DFT results

Crystal  Symmetry  Method  Average volume per atom [Å³/atom]
Ti2RhPdAl2  P-6m2  r2SCAN meta-GGA  14.9
Ta5Sn  Cmmm  r2SCAN meta-GGA  18.4
V2NiPd  P4/mmm  r2SCAN meta-GGA  12.9
MnAu4Ga  P-1  r2SCAN meta-GGA  17.0
Pd3Ag2Au4  C2/m  r2SCAN meta-GGA  16.5
C28H26Cu2N6S4  P-1  r2SCAN+rVV10  10.4
Ti2OsPdSb2  I-42d  r2SCAN meta-GGA  19.5
K3PmY2S6  C2/m  r2SCAN+rVV10  26.0
Sc2Co3Zn  R-3m  r2SCAN meta-GGA  14.5
MgZr6Bi2  P-62m  r2SCAN meta-GGA  23.5
CaNb2Ir2  I4/mmm  r2SCAN meta-GGA  20.6
CePt2Zn  P63/mmc  r2SCAN meta-GGA  19.5
PaOSCl  R3m  r2SCAN+rVV10  20.8
CaPt4P2  P42/mnm  r2SCAN meta-GGA  16.2
Cu2CoMn3(PO4)6  P1  r2SCAN+U  11.6
CsCu3S2  P-3m1  r2SCAN+rVV10  26.2